Computed values

We ran SevenNet-0 (machine-learned potential) on tetragonal NbTiHfN₃ (I4mm) (pressure: 4.5 GPa) (remark: without LO-TO splitting) and found that its highest optical phonon frequency at Γ is 640 cm-1.